Calculated properties

[DFT-PBEsol] Sn in the Σ = 5 (210) symmetric tilt boundary of fcc Rh, tilt axis [001], solute coverage 1.24 atoms/nm² (remark: the same calculation in r2SCAN missed its lab check): most negative segregation energy among the sites, from the most stable site in bulk Rh (negative = attractive) = -0.69 eV